compound; system; functional; remark; total energy of the two-hydroxyl configuration minus that of the molecular configuration [eV]
one H2O molecule incorporated in a-Ga2O3 (intact or as two OH groups); at a site beside a void where it rests at charge 0 as two hydroxyls, with O bonded to Ga at 1.92 Å, Ga at 1.94 Å, and O bonded to Ga at 1.88 Å, Ga at 1.95 Å; DD-PBE0; "a learned potential made the glass; not checked against measurements, and a related check on crystals missed; one site in one model"; -0.74